Simulation summary

* AlN(10-10), with one NH2 on each top Al and one H on each top N, C atom (in C4H13N2Si; bonded to 3 H and N; one of 4 alike) of the adsorbed product of the step N-H* + SiH(NMe2)3 → N-SiH(NMe2)2* + HNMe2, coverage 1.08 per nm²: r²SCAN+rVV10 (remark: the product may have lower forms) minimum C–H bond length 1.09 Å, max. C-H bond distance 1.10 Å, bond distance R(C–N) 1.45 Å, height above the topmost non-hydrogen atom of the adsorbate-free surface 3.4 Å
* hydroxylated (001) face of monoclinic-phase HfO2 bearing 7.6 bridging OH groups per square nanometer, C atom (in C8H25N4Sn; bonded to 3 H and N; one of 8 alike) of reacted Sn(NMe2)4 (turned into C8H25N4Sn (with H from the slab, on Hf and O)), coverage 0.95 per nm²: r²SCAN+rVV10 (remark: other products may be lower) minimum C–H bond length 1.09 Å, max. C-H bond distance 1.11 Å, bond distance R(C–N) 1.44 Å, height above the topmost non-hydrogen atom of the adsorbate-free surface 4.8 Å
* clean (0001) surface of β-Si3N4, C atom (bonded to 3 H and N; C-N 1.49 Å; one of 7 alike) of intact adsorbed Sn(NMe2)4, coverage 0.67 per nm²: r²SCAN+rVV10 (remark: the surface is metastable, as it has a lower form) minimum C–H bond length 1.08 Å, max. C-H bond distance 1.09 Å, height above the topmost non-hydrogen atom of the adsorbate-free surface 2.4 Å